First-principles data

According to r²SCAN, rhombohedral Al$_4$C$_3$ (+2.4% shear, axes [1$\bar{1}$00] and [11$\bar{2}$0]) (remark: doubtful) has a conduction-band effective mass of 0.35 m_0.
According to r²SCAN, rhombohedral LaGaO$_3$ has a conduction-band effective mass of 0.49 m_0.
According to AM05, chalcopyrite CuBSe$_2$ (under 6 GPa pressure) has a conduction-band effective mass of 0.41 m_0.
According to PBEsol, orthorhombic Y$_3$InS$_6$ (No. 36) (-2.25% [100] uniaxial strain) has a conduction-band effective mass of 0.78 m_0.
According to r²SCAN+D3(BJ), rhombohedral CSe$_2$ (No. 167) (under 1 GPa pressure) has a conduction-band effective mass of 1.39 m_0.
According to optB86b-vdW, cubic MgZrCoIn (No. 216) has a conduction-band effective mass of 1.23 m_0.
Experimentally, unstrained Nb2O5 (phase not stated) has an electron mass of 3 m_e (density-of-states). At the r²SCAN level, N-Nb2O5 (C2/m) (-2.4% biaxial strain in the (001) plane) (remark: doubtful: the cell isn't fully relaxed) shows a conduction-band effective mass of 0.80 m_0.
According to PBEsol, Cs2PtC6N6 (P-31m) (remark: doubtful) has a conduction-band effective mass of 4.93 m_0.
At the PBEsol level, rhombohedral Na$_2$LiCu$_3$C$_6$ (No. 155) shows a conduction-band effective mass of 0.40 m_0.
Measurements on In2Te3 (F-43m) find an electron mass of 0.7 m_e (300 K). At the r²SCAN level, In2Te3 (I41md) shows a conduction-band effective mass of 0.44 m_0.
According to LDA, tetragonal Rb$_2$CaMgSb$_2$ (No. 115) (at the lattice parameters of Rb$_2$CaMgBi$_2$) has a conduction-band effective mass of 0.15 m_0.
At the LAK level, HgPb4S3Se2 (I4/mmm) shows a conduction-band effective mass of 0.28 m_0.
At the PBEsol level, Li2AlGaSe2Te2 (P1) (remark: doubtful) shows a conduction-band effective mass of 0.18 m_0.
According to PBEsol, SrPtBr6 (R-3) has a conduction-band effective mass of 1.66 m_0.
At the r²SCAN+D3(BJ) level, triclinic C$_{18}$H$_4$Cl$_4$P$_4$S$_4$ (No. 2) (remark: doubtful: the cells may differ in a second way, such as a distortion that only some of them made, so their differences needn't come from the stated change) shows a conduction-band effective mass of 3.12 m_0.
According to WC, trigonal K$_2$SrPbSn$_2$O$_7$ (No. 143) has a conduction-band effective mass of 0.85 m_0.
Measurements on Bi2Te3 (tetradymite, R-3m) find an electron mass of 0.58 m_e (density-of-states). At the rev-vdW-DF2 level, monoclinic Bi$_2$Te$_3$ (No. 12) (remark: doubtful: it relaxed to a cell whose proportions differ from the given one's by over 8%) shows a conduction-band effective mass of 0.10 m_0.
According to HSE06, tetragonal Li$_2$MgCdAs$_2$ (No. 115) has a conduction-band effective mass of 0.12 m_0.
According to PBEsol, tetragonal Li$_4$SnS$_4$ (No. 121) has a conduction-band effective mass of 0.49 m_0.
At the r²SCAN level, rhombohedral MgCdSSe (No. 160) shows a conduction-band effective mass of 0.19 m_0.
At the PBEsol level, cubic BaZrO3 (Pm-3m) shows a conduction-band effective mass of 0.48 m_0.
At the MGGAC level, monoclinic C$_5$FeSe$_5$ (No. 15) shows a conduction-band effective mass of 2.53 m_0.
At the HSE06 level, NaScO2 (R-3m) (on the lattice of NaYbO2) (remark: doubtful) shows a conduction-band effective mass of 0.47 m_0.
At the HSE06+D3(BJ) level, monoclinic C$_4$Se$_6$ (No. 14) (remark: doubtful) shows a conduction-band effective mass of 1.40 m_0.